DFT results

| Compound | Symmetry | Theory | Remark | ΔE_mix vs. P4/mmm Zr₄AuAg and P4/mmm Ti₄AuAg [meV per atom] |
|---|---|---|---|---|
| ordered Zr₁.₅Ti₂.₅AuAg | Imm2 | TM | doubtful: it includes the strain energy of another functional's geometry | 30.4 |